{"compound": "SnSi3S8", "space_group": "C2", "method": "PBEsol", "remark": "doubtful: it includes the strain energy of another functional's geometry", "formation energy referenced to the I-42d phases of SnS2 and SiS2 [meV atom⁻¹]": -5.326}